r2SCAN molecular dynamics predicts that the recoil ejection of Ru from the surface of pristine ruthenium (10-10) surface (0 K, 0.92 nm² cell, one trajectory: Ru kicked outward along the normal with 8.884 eV, 10 Ru-Ru bonds to the surface, 0.68 Å below the topmost atom) has a Ru restoring force (t = 14.19 fs) of 2.31 eV/Å, a Ru restoring force (t = 26.07 fs) of 0.74 eV/Å, a Ru restoring force (t = 40.78 fs) of 0.85 eV/Å, a Ru restoring force (t = 53.41 fs) of 2.21 eV/Å, a Ru restoring force (t = 69.92 fs) of 3.07 eV/Å and a Ru restoring force (t = 89.43 fs) of 2.84 eV/Å.